interstitial B at the metastable form of the coincidence interface of C54 TiSi2(001) with N-terminated wurtzite AlN(000-1), one solute atom per 0.79 nm², matched at 4:9 surface cells, rotated by 0.1°, AlN strained by 2.5% and 1.9%, with a the shortest axis and c the longest; DFT-r2SCAN (remark: not checked against measurements; an idealized interface, with no sites tried inside the AlN; the clean interface may be only metastable); most negative segregation energy from an interstitial site in bulk TiSi₂ (negative if segregation is favoured): -1.11 eV